Crystal & Symmetry & Case & Functional & Remark & Result \\
\hline
Cu1 La3 N1 & P4/mmm & - & PBEsol & doubtful & density of states within about 0.2 eV of the Fermi level 0.801 states/eV per atom \\
Mn & R-3m & biaxial ε_∥ = -1%, (0001) plane & LDA & - & density of states within about 0.2 eV of the Fermi level 1.341 states/eV per atom; mean Fermi velocity 3.160 10⁵ m/s; energy relative to the unstrained cell 4.159 meV/atom; mean in-plane stress, positive in tension -6.694 GPa \\
Ge2 La1 Rh1 Zn1 & I-4m2 & - & AM05 & - & density of states within about 0.2 eV of the Fermi level 0.540 states/eV per atom \\
Cu4 Ni1 & I4/m & biaxial ε_∥ = +1.2%, (001) plane & HSE03 & - & density of states within about 0.2 eV of the Fermi level 0.310 states/eV per atom; energy relative to the unstrained cell 1.511 meV/atom; mean in-plane stress, positive in tension 1.742 GPa \\